Computed values

The (001) surface of Y2InN [Cmcm] (4.8 Å film) was studied in HSEsol (remark: doubtful: it includes the strain energy of another functional's geometry), where its surface energy γ equals 1.1 J/m2. PtAu$_{3}$In$_{2}$(100) surface [#12] (slab thickness = 6.3 Å) was studied in PBEsol, where its surface energy γ equals 1.0 J/m2.